DFT results

Within DFT (r2SCAN), ordered Mg0.75Zn0.25WO4 in C2 is found to have an atomic volume of 11 Å³/atom.